{"compound": "ordered GaP0.2As0.8", "space_group": "R3m", "system": "biaxial ε_∥ = +0.5%, (0001) plane", "method": "DFT (PBEsol)", "mean electron mass [electron masses]": 0.04}
{"compound": "BaSrHfTiO6", "space_group": "Pmmm", "method": "DFT (PBEsol)", "mean electron mass [electron masses]": 0.64}
{"compound": "BaSrTi2O6", "space_group": "I4mm", "method": "rSCAN", "mean electron mass [electron masses]": 0.64}
{"compound": "LiScO2", "space_group": "P63/mmc", "method": "r2SCAN meta-GGA", "mean electron mass [electron masses]": 0.60}
{"compound": "Ba2ZrTiO6", "space_group": "P4/mmm", "system": "biaxial ε_∥ = +3%, (001) plane", "method": "DFT (PBEsol)", "remark": "doubtful", "mean electron mass [electron masses]": 0.72}
{"compound": "CuYS2", "space_group": "I-42d", "system": "lattice parameters set to CuInS2 values", "method": "DFT (PBE)", "mean electron mass [electron masses]": 1.21}
{"compound": "MgSnTa2O8", "space_group": "Amm2", "method": "r2SCAN meta-GGA", "mean electron mass [electron masses]": 1.08}
{"compound": "zinc-blende CdS", "space_group": "F-43m", "system": "biaxial ε_∥ = +0.75%, (110) plane", "method": "DFT (PBEsol)", "mean electron mass [electron masses]": 0.11, "measured": "unstrained CdS (P63mc): electron mass 0.2 m_e (0 K)"}